Calculated properties

DFT (PBE) predicts that CoNi3Si8 (Cmmm) (+1.6% strain along the [010] axis, no transverse cell relaxation) has a theoretical bandgap of 0.0 eV.